Compound & Space group & System & experimental value & Functional & Remark & Result \\
\hline
rhombohedral AuK$_{3}$S$_{2}$ & No. 155 & - & - & DFT-LDA & - & computed minimum direct band gap 1.651 eV \\
CdO & Fm-3m & +2% biaxial strain in the (001) plane & unstrained CdO (rock-salt, Fm-3m): band gap = 0.8 eV (298 K, indirect) & HSE06 hybrid DFT & doubtful & computed E$_{g}$ 0.75 eV \\
orthorhombic IrNb$_{2}$O$_{8}$Ru & No. 44 & - & - & PBEsol+DMFT & - & computed E$_{g}$ 0.35 eV \\
tetragonal Al$_{3}$In$_{2}$N$_{7}$Sc$_{2}$ & No. 139 & - & - & GGA-PBEsol & - & CBM effective mass 0.28 m₀ \\
trigonal CrMo$_{2}$N$_{4}$Ru & No. 164 & P-3m1 order with 18% unlike pairs & - & rMS-RPBEl & - & electronic DOS in a window of about ±0.4 eV centered on the Fermi energy 0.666 states/eV per atom \\
tetragonal InNb$_{3}$ & No. 123 & - & - & vdW-DF2 & doubtful & mean magnitude of the group velocity on the Fermi surface 2.885 10⁵ m/s \\
orthorhombic KCO$_{2}$H & No. 63 & -2% biaxial strain in the (100) plane & - & GGA-PBEsol & - & directionally averaged hole effective mass (harmonic mean) 2.487 m₀; optical transition energy (median) 12.00 eV; strain energy 1.517 meV/atom; mean biaxial stress (tension positive) -0.681 GPa \\
NaBa2PtO6 & P4/mmm & - & - & r2SCAN meta-GGA & - & atomic volume 14.2 A^3/atom \\